{"formula": "Cd2SnGeP4", "sg": "I-4, No. 82", "case": "T/K = 300", "xc": "r2SCAN meta-GGA", "upper cut-off frequency enclosing 50% of the integrated spectral thermal conductivity κ(ω) [1/cm]": 39, "upper cut-off frequency enclosing 90% of the integrated spectral thermal conductivity κ(ω) [1/cm]": 75}
{"formula": "Tb2OSeF2", "sg": "P63/m, No. 176", "case": "T/K = 600", "xc": "r2SCAN meta-GGA", "lattice heat conductivity [W m⁻¹ K⁻¹]": 1.8, "lattice thermal conductivity κl in the absence of isotopic disorder [W m⁻¹ K⁻¹]": 1.8, "κ_lat (grain size 100 nm) [W m⁻¹ K⁻¹]": 1.6, "lattice thermal diffusivity (D_lat) [mm²/s]": 0.74, "volumetric heat capacity at constant volume [MJ/(m³ K)]": 2.49, "heat-capacity-weighted anharmonic linewidth-to-frequency ratio in percent": 4.3}
{"formula": "La2ScSbO7", "sg": "Imma", "case": "electrons", "xc": "r2SCAN+SOC", "maximum PF/τ at 300 K [×10¹⁰ W/(m K² s)]": 3.1, "maximum PF/τ at 600 K [×10¹⁰ W/(m K² s)]": 8.1, "maximum PF/τ at 900 K [×10¹⁰ W/(m K² s)]": 13}
{"formula": "wurtzite-derived beryllium silicon nitride", "case": "conduction electrons", "xc": "PBEsol on HSE06 bands", "all-valley density-of-states mass m_DOS at 300 K [m_0]": 0.76, "effective DOS N_eff (T = 300 K) [×10¹⁹ per cm³]": 1.7, "modeled Seebeck coefficient at a carrier concentration of 1 × 10¹⁸ cm⁻³ and 300 K [μV/K]": -410, "modeled (S²σ)_max at 300 K [μW/(cm K²)]": 47, "ion-clamped dielectric constant": 4.10, "static dielectric constant": 8.3}
{"formula": "Ba4PtTi2O10", "sg": "Cmce, No. 64", "xc": "r2SCAN meta-GGA", "vibrational free energy at 50 K [meV/atom]": 56, "vibrational free energy at 100 K [meV/atom]": 53, "vibrational free energy at 200 K [meV/atom]": 40, "vibrational free energy at 298 K [meV/atom]": 19, "vibrational free energy at 600 K [meV/atom]": -84, "vibrational free energy at 1000 K [meV/atom]": -277}
{"formula": "3R-gallium monoselenide", "xc": "r2SCAN+rVV10 and r2SCAN", "frequency of the strongest IR mode [1/cm]": 213, "intensity of the strongest IR band [km/mol]": 258, "total infrared intensity [km/mol]": 282, "highest LO frequency of the IR-active modes [1/cm]": 309}
{"formula": "Ca3Sb2Te2S4", "sg": "R-3m", "xc": "r2SCAN+rVV10", "remark": "without LO-TO splitting", "highest-frequency Γ mode without LO–TO splitting [1/cm]": 317}
{"formula": "MgPdO3", "sg": "R3c, No. 161", "case": "T/K = 600", "xc": "r2SCAN meta-GGA", "median phonon mean free path for heat conduction [nm]": 39, "median group velocity vg of the heat carriers [km/s]": 3.8, "median lifetime of heat-carrying phonons [ps]": 8.4}
{"formula": "FrK2Au3Bi2", "sg": "R-3m, No. 166", "xc": "r2SCAN+rVV10", "remark": "without LO-TO splitting", "highest-frequency Γ mode without LO–TO splitting [1/cm]": 162}
{"formula": "monoclinic dysprosium sesquioxide", "sg": "C2/m, No. 12", "xc": "r2SCAN meta-GGA", "remark": "4f levels left out", "fixed-lattice el-ph contribution to dE_g/dT at 300 K [meV/K]": -0.72, "explicit (electron-phonon) part of the zero-point shift of Eg [meV]": -498, "vibrational correction to the static bandgap at 300 K without lattice expansion [meV]": -611}
{"formula": "Ba3SrSn2O6", "sg": "P-3m1, No. 164", "xc": "HSE06 hybrid DFT", "ion-clamped dielectric constant": 4.23, "index of refraction (n)": 2.06, "Δn": 0.032, "sub-gap reflectivity R": 0.120, "electronic polarizability αe [Å³ per formula unit]": 29.8}
{"formula": "InGaSeS", "sg": "P-3m1", "case": "at 300 K", "xc": "r2SCAN+rVV10", "lattice heat conductivity [W m⁻¹ K⁻¹]": 14, "lattice thermal conductivity κl in the absence of isotopic disorder [W m⁻¹ K⁻¹]": 14, "κ_lat (grain size 100 nm) [W m⁻¹ K⁻¹]": 7.0, "lattice thermal diffusivity (D_lat) [mm²/s]": 9.1, "volumetric heat capacity at constant volume [MJ/(m³ K)]": 1.51, "heat-capacity-weighted anharmonic linewidth-to-frequency ratio in percent": 0.57}